{"compound": "bare molybdenum(110)", "system": "reaction MoOCl4 → MoOCl3* + Cl* at a full inhibitor layer of trimethoxy(propyl)silane (bound by Si(nPr)(OMe)3 → SiC5H13O2* + CH2O* + ½ H2; 2.0 per nm²), 1.54 nm² periodic slab model", "method": "r2SCAN+rVV10", "remark": "an unconfirmed saddle; the inhibitors move aside, over an unknown barrier", "transition-state Mo-Cl distance of the reacting pairs, shorter of the two [Å]": 2.46, "TS Mo···Cl distance, longer reacting contact [Å]": 2.51, "reacting Mo–Mo distance in the transition state [Å]": 3.77}
{"compound": "clean (100) surface of TiN", "system": "reaction MoO2Cl2 → MoO2Cl* + Cl* at a full inhibitor layer of diethyl sulfide (bound by Et2S → C2H5S* + C2H5*; 2.2 per nm²), 1.78 nm² periodic slab model", "method": "r2SCAN+rVV10", "remark": "its electronic state is in doubt", "Mo–Cl distance of the forming or breaking bond in the activated complex [Å]": 2.99, "Cl–Ti distance of the forming or breaking bond in the activated complex [Å]": 2.49}